First-principles data

detailed balance with unit sticking on r2SCAN+rVV10//rev-vdW-DF2 predicts that HCOOH adsorbed on Mo(111) (remark: the same calculation in rev-vdW-DF2 missed its lab check on binding energies) has a log10 of the desorption rate constant in s⁻¹ (200 °C) of -3.7, a log10 of the desorption rate constant in s⁻¹ (300 °C) of -0.1 and a log10 of the desorption rate constant in s⁻¹ (400 °C) of 2.4.
detailed balance with unit sticking on rev-vdW-DF2 gives SiH3Cl adsorbed on Si-terminated hexagonal MoSi2(10-11) (remark: this method missed its lab check on binding energies) a log10 of the desorption rate constant in s⁻¹ (200 °C) of 11.8, a log10 of the desorption rate constant in s⁻¹ (300 °C) of 12.2 and a log10 of the desorption rate constant in s⁻¹ (400 °C) of 12.5.
detailed balance with unit sticking on optB88-vdW//rev-vdW-DF2 gives CH₃CCH on the (101̄5) surface of ruthenium (remark: the same calculation in rev-vdW-DF2 missed its lab check on binding energies) a log10 of the desorption rate constant in s⁻¹ (200 °C) of -15.1, a log10 of the desorption rate constant in s⁻¹ (300 °C) of -9.5 and a log10 of the desorption rate constant in s⁻¹ (400 °C) of -5.6.